Within v2-sregTM, ClK2NaO (P4/mbm) (remark: doubtful) is found to have a direction-averaged hole mass mh (harmonic mean) of 1.437 m0. Within optB88-vdW, Ag3F7Ti (R3m) (remark: doubtful) is found to have a direction-averaged hole mass mh (harmonic mean) of 3.366 m0.